Simulation summary

Ni6Zn2C (1 1 1) (Fm-3m, no. 225), 12.5 Å slab by PBEsol -> surface energy 2.22 J/m²